Simulation summary

We ran HSE06 on r²SCAN geometries on an In atom (bonded to 5 O and 1 H; to 6 O without the defect; 2.02 Å from the defect) at an O vacancy holding one H (charge -1; as H on metal; the missing O was bonded to 2 In and 1 Ga; nearest metals In at 1.8 Å, In at 2.2 Å, Ga at 2.9 Å, Ga at 3.2 Å and Ga at 3.2 Å) in amorphous oxide of In and Ga in the atomic ratio 2:1 (remark: such values missed their lab check, which had only other elements; a learned potential made the glass; it may ionize in a larger cell; metals trap two of the electrons, and in HSE06 such forms are almost never as stable as charge +1) and found that its QCC C_Q for In-115 is -245 MHz.
When an In atom (bonded to 6 O at 2.06 to 2.34 Å) in amorphous In-Ga-Zn-O (In:Ga:Zn = 1:1:4) (melt-quench model no. 4, without defects) is calculated with HSE06 on r²SCAN geometries (remark: such values missed their lab check, which had only other elements; a learned potential made the glass), the QCC C_Q for In-115 is -266 MHz.
When an In atom (bonded to 5 O; to 6 O without the defect; 2.50 Å from the defect) at an O vacancy (charge +2; the missing O was bonded to 3 In; nearest metals In at 2.3 Å, In at 2.5 Å, In at 2.7 Å, In at 3.2 Å and Ga at 3.5 Å) in a-InGaZnO4 (cooling rate 270 K/ps) is calculated with LAK on r²SCAN geometries (remark: such values missed their lab check, which had only other elements; a learned potential made the glass), the QCC C_Q for In-115 is -252 MHz.
When an In atom (bonded to 5 O and 1 H; to 6 O without the defect; 2.18 Å from the defect) at interstitial H (charge -1; as H on metal; nearest metals In at 1.8 Å, In at 2.0 Å, In at 2.2 Å, In at 3.0 Å and In at 3.4 Å) in amorphous In2O3 is calculated with DFT-r2SCAN (remark: such values missed their lab check, which had only other elements; a learned potential made the glass; usually not the lowest form at this charge; includes a lasting rearrangement of the glass), the QCC C_Q for In-115 is 226 MHz and the electric-field-gradient (EFG) asymmetry η is 0.61.
We ran LAK on r²SCAN geometries on an In atom (bonded to 5 O; 3.50 Å from the defect) at interstitial H (charge -1; as H on metal; nearest metals Ga at 1.6 Å, Ga at 2.4 Å, Ga at 2.7 Å, Ga at 2.8 Å and Zn at 3.4 Å) in amorphous In-Ga-Zn oxide (In:Ga:Zn = 1:2:1) (remark: such values missed their lab check, which had only other elements; a learned potential made the glass; usually not the lowest form at this charge; the sign means little, as η is near 1) and found that its QCC C_Q for In-115 is -250 MHz.
When an In atom (bonded to 5 O; 3.63 Å from the defect) at an O vacancy holding two H (charge 0; as two H on metals; the missing O was bonded to 1 In and 2 Ga; nearest metals Ga at 1.9 Å, Ga at 2.0 Å, In at 2.2 Å, In at 3.5 Å and Ga at 3.7 Å) in amorphous oxide of In and Ga in the atomic ratio 1:1 is calculated with DFT-r2SCAN (remark: such values missed their lab check, which had only other elements; a learned potential made the glass), the QCC C_Q for In-115 is -184 MHz and the electric-field-gradient (EFG) asymmetry η is 0.34.
We ran HSE06 on r²SCAN geometries on an In atom (bonded to 6 O and 1 H; to 6 O without the defect; 2.35 Å from the defect) at an O vacancy holding two H (charge 0; as two H on metals; the missing O was bonded to 3 In; nearest metals In at 2.0 Å, In at 2.2 Å, In at 2.3 Å, Ga at 3.0 Å and Zn at 3.1 Å) in amorphous In-Ga-Zn-O (In:Ga:Zn = 4:2:3) (remark: such values missed their lab check, which had only other elements; a learned potential made the glass) and found that its QCC C_Q for In-115 is -271 MHz.
When an In atom (bonded to 4 O and 1 H; to 4 O without the defect; 1.87 Å from the defect) at an O vacancy holding two H (charge +2; as one H on metal and a hydroxyl; the missing O was bonded to 2 In and 1 Ga; nearest metals Ga at 1.7 Å, In at 2.1 Å, Zn at 3.2 Å, In at 3.3 Å and Zn at 3.4 Å) in amorphous In-Ga-Zn oxide (In:Ga:Zn = 5:1:6) is calculated with DFT-r2SCAN (remark: such values missed their lab check, which had only other elements; a learned potential made the glass), the QCC C_Q for In-115 is -214 MHz and the electric-field-gradient (EFG) asymmetry η is 0.56.